Calculated properties

Crystal, Space group, Functional, Mass per unit volume [g/cm³], E_hull (compound itself excluded from the hull) [meV atom⁻¹], N(EF) [per eV per atom]
tetragonal Pm5Si3, No. 140, r2SCAN, 6.45, 2, 0.84